DFT results

crystal, case, method, remark, result
4H-SiC, "O–Ga defect pair (O(i)–Ga(Si)), 4H polytype, quasi-cubic silicon site, 0 charge state, spin-1/2, approximately Cs symmetry", HSE, -, sum of C atomic spin populations 0.83 electrons; sum of Ga atomic spin populations 0.01 electrons; sum of O atomic spin populations 0.10 electrons; sum of Si atomic spin populations 0.07 electrons
m-HfO2, "S–C defect pair (SO–CO), charge state -1, total spin 1/2, O sites with CN = 4 (avg. O–Hf 2.20 Å) and CN = 3 (avg. 2.08 Å), point group ≈ C1", HSE, this charge is never the stable one, sum of C atomic spin populations 0.50 electrons; sum of Hf atomic spin populations 0.19 electrons; sum of O atomic spin populations 0.10 electrons; sum of S atomic spin populations 0.21 electrons